| Compound | Symmetry | Method | Elastic Debye temperature [K] |
|---|---|---|---|
| ordered Ga0.75Al0.25As0.5Sb0.5 | Cm, no. 8 | SevenNet-l3i5 (machine-learned potential) | 239.5 |
| ordered Cs0.25K0.75HfTe2 | R3m, no. 160 | PET-OMat-S (machine-learned potential) | 171.5 |